{"formula": "Ti6AlCdP", "sg": "P-62c", "xc": "PBEsol", "atomic volume [Å3/atom]": 16.3}